First-principles data

gaseous pyridine by binary-encounter-Bethe (BEB) theory on Hartree-Fock orbitals with an ωB97M-V threshold (remark: not checked against measurements) → total EI cross section (10 eV) 0.0836 Å², total EI cross section (12 eV) 0.804 Å², total EI cross section (15 eV) 1.94 Å²
monoclinic As$_{2}$Se$_{3}$ [P2$_{1}$/c], Re dopant on an As site (Re$_{\mathrm{As}}$), on the 4e position, coordinated by 3 Se at 2.43 Å on average, with μ_Re = 0 eV and μ_As = 0 eV relative to the elemental phases by r2SCAN+rVV10 with HSE06 band edges (remark: a lower state may be missing; not checked against measurements) → defect formation energy at mid-gap 2.14 eV
amorphous InGaZnO_x (In/Ga/Zn molar ratio 3/2/1), 11 O atoms (those within 4 Å of the defect) at an O vacancy (charge +2; the missing O was bonded to 4 In; nearest metals In at 2.3 Å, In at 2.4 Å, In at 2.6 Å, In at 2.7 Å and Ga at 3.3 Å) by r2SCAN (remark: not checked against measurements; a learned potential made the glass; the structure isn't a minimum in HSE06; without the cell's charged background, about 0.2 eV higher per unit of positive charge) → average initial-state O 1s core-level binding energy shift relative to the same atoms in the defect-free structure 0.20 eV
F on O's site in amorphous InGaZnO4, at an O site originally bonded to Ga at 1.84 Å, Ga at 1.88 Å, Zn at 2.03 Å by r2SCAN (remark: a learned potential made the glass; not checked against measurements; one site in one model; includes a lasting rearrangement of the glass) → Fermi level, counted upwards from the conduction band minimum, at which the ion takes two electrons and parts into a neutral O vacancy and a distant ion (charge +1) 0.66 eV
zircon (ZrSiO$_{4}$), interstitial Ge diffusion, path: the lowest for long-range travel along one line, charge 0 by r2SCAN (remark: not checked against measurements) → barrier height for migration 0.32 eV
cubic Y2O3 [Ia-3], N on O's site next to N on O's site, charge +1, spin 1/2, about C2 symmetry by HSE06 → total nitrogen spin population 0.89 electrons, total oxygen spin population 0.02 electrons, total yttrium spin population 0.09 electrons
monoclinic HfO$_{2}$ [P2$_{1}$/c], vacancy–W defect pair (V$_{\mathrm{O}}$–W$_{\mathrm{Hf}}$), occupying the O(3 Hf, mean 2.08 Å) site, net magnetization 2 μB in charge state +2 and 1 μB in charge state +1, metastable configuration in charge states +2 and +1 by r2SCAN → configuration-coordinate difference ΔQ between the q = +2 and q = +1 equilibrium geometries 3.48 amu^½ Å, max. atomic displacement, +2/+1 0.15 Å
(2×2)-O/Ru(0001), 0.25 ML in hcp hollow sites, band of the symmetric C-H stretch of CH2 bonded to C and Zn (mixed with the C-H stretch of CH3 bonded to C; one mode per cell) at the reacting site after the step ZnEt2 → ZnEt* + Et*, 1.0 nm² surface cell by r2SCAN+rVV10 (remark: such values missed their lab check in r2SCAN+rVV10; the product may have lower forms) → harmonic frequency ω 3017 cm⁻¹, Morse-corrected vibrational frequency 2885 cm⁻¹, harmonic frequency of the deuterated isotopologue (D replacing H) 2190 cm⁻¹
monoclinic Ga$_{2}$O$_{3}$, Zn–Zn defect pair (Zn$_{\mathrm{Ga}}$–Zn$_{\mathrm{Ga}}$), energetically preferred configuration in each charge state by HSE06 (remark: not checked against measurements) → formation energy relative to the unstrained crystal at -1.5% hydrostatic volume strain, defect charge 0 151 meV, formation energy relative to the unstrained crystal at +1.5% hydrostatic volume strain, defect charge 0 -152 meV, strain-induced shift in formation energy under -2% in-plane biaxial strain on (001), charge state q = 0 419 meV, strain-induced shift in formation energy under +2% in-plane biaxial strain on (001), charge state q = 0 -473 meV, formation energy change ΔE$_{form}$ of the defect in charge state 0 (uniaxial stress ∥ [100], -1% strain) 123 meV, formation energy change ΔE$_{form}$ of the defect in charge state 0 (uniaxial stress ∥ [100], +1% strain) -124 meV
AlSb [F$\bar{4}$3m], Sb recoil, PKA coordinated by 4 Al, 144-atom supercell, 0 K, recoil direction [1 0.08 0.09], 55° from the direction to a bonded neighbor, impact parameter 1.6 Å with the Al atom 4.9 Å ahead, single trajectory, PKA energy 14.3 eV by r2SCAN molecular dynamics → potential energy relative to the perfect crystal at 79.24 fs 8.39 eV, potential energy relative to the perfect crystal at 116.91 fs 10.54 eV, potential energy relative to the perfect crystal at 170.47 fs 11.01 eV, potential energy relative to the perfect crystal at 258.13 fs 11.07 eV, potential energy relative to the perfect crystal at 384.74 fs 10.56 eV, potential energy relative to the perfect crystal at 574.66 fs 10.16 eV
(OH + H)/Si$_{0.5}$Ge$_{0.5}$(100) (Si–OH and Ge–H on each dimer, alternate sides of the row), N atom (in N2, which has no bond to the surface; bonded to N; accepting an H bond from O; one of 2 alike) of reacted N2O (split into N2 (with no bond to the surface) and O (on Si)), 0.82 nm⁻² coverage by PBEsol ΔSCF on r2SCAN+rVV10 geometries (remark: not checked against measurements; one random arrangement of the alloy; other products may be lower; less sure, as electrons probably drifted into a level that the hole pulls down; a charge-transfer final state, so the main line may lie higher) → N 1s core-level shift (CLS) from N bonded to N in the free N$_{2}$O molecule -2.80 eV
zinc-blende GaAs [F-43m], Se on As's site next to interstitial H, net spin 0 μB at charge +2 and 1 μB at charge +1, in a metastable form at charge +1 by DD-r2SCAN (remark: one charge is never the lowest (negative U); the pair isn't bound at some charges; from an extrapolated curve; such barriers missed their lab check, and real ones can be far lower) → classical electron capture barrier at charge +2 from the configuration coordinate diagram 0.03 eV
phosphorus in place of an hafnium atom in amorphous Hf$_{41}$Si$_{11}$N$_{48}$, unweighted average over sites by r2SCAN (remark: a learned potential made the glass) → QTAIM charge of P 0.37 e, volume assigned to phosphorus by Bader partitioning of the charge density 16.9 Å^3, P magmom 0 Bohr magnetons, nearest-neighbor distance of P 1.84 Å
an N dangling bond (backed by three Ga) with added F near the interface of SiO2 on the polar faces of GaN, 1.1 Å into the GaN from interface 2, the N face, (000-1), of GaN against SiO2 by HISS (remark: one site in one model; the site was built around H, so may be tight; a lower structure may be missing; the passivant doesn't stay bonded at the defect; the defect moves or rebonds away from this site; not checked against measurements) → fluorine binding energy (positive when bound, relative to the free atom) for a charge-conserving reaction at q = -1 1.38 eV, energy gain on capture of a neutral F atom from vacuum (Fermi level at the GaN conduction-band minimum, positive if exothermic) 2.76 eV
θ-TaN(0001), with a full layer of NH in the places of the next N, band of the N-H stretch of NH bonded to three Ta (12 modes per cell), 0.9 nm² surface cell by rev-vdW-DF2 (remark: such values missed their lab check in r2SCAN+rVV10; an idealized termination) → ω$_{harm}$ (intensity-weighted mean) 3384 cm⁻¹
amorphous indium-gallium oxide (1:5 In:Ga), O atom (bonded to 4 Ga; 2.68 Å from the defect) at an O vacancy (charge 0; the missing O was bonded to 1 In and 2 Ga; nearest metals Ga at 1.4 Å, In at 2.0 Å, Ga at 2.7 Å, Ga at 2.9 Å and Ga at 3.3 Å) by r2SCAN (remark: not checked against measurements; a learned potential made the glass; with the core hole its sign may differ) → initial-state chemical shift of the O 1s binding energy from its mean in the defect-free film 0.15 eV, O 1s binding energy shift in the initial-state approximation, relative to the same atom without the defect 0.12 eV